Calculated properties

DFT-PBEsol gives the band of the bend of OH bonded to Si (mixed with the antisymmetric Si-O stretch of OH bonded to Si; the 3rd highest in wavenumber of 3 such; one mode per cell) at the reacting site after the step (O)2Hf(NEtMe)2* + H2O → (O)2Hf(NEtMe)(OH)* + HNEtMe (earlier: Hf(NEtMe)4 binds at O-H and loses NEtMe as HNEtMe, then the grafted group loses NEtMe as HNEtMe to another O-H) on a-SiO2 with 4.1 surface OH sites per nm² (1.5 nm² surface cell) (remark: not checked against measurements; one small patch, and a learned potential made the glass; the product may have lower forms) an IR intensity per cell with the field normal to the surface of 2.2 km/mol.